Calculated properties

MgCdZn2S4 [Cm, no. 8], +0.8% biaxial strain in the (001) plane by GGA-PBEsol → lowest optical phonon at the zone centre (negative if imaginary) 56.67 cm⁻¹, mean electronic relative permittivity 5.615, long-wavelength refractive index (mean over directions) 2.369
half-Heusler NbIrSn by MACE-MPA-0 (machine-learned potential) → volume 20.5 Å³ per atom